Computed values

3C-carborundum (space group F-43m, cubic), Se_C, q = +1, 1 unpaired spin by DFT-r2SCAN (remark: sensitive to a small gap between the defect's levels) → longitudinal force constant ΦL(Se–Si) for the 4 Si atoms nearest to Se 9.9 eV/Å²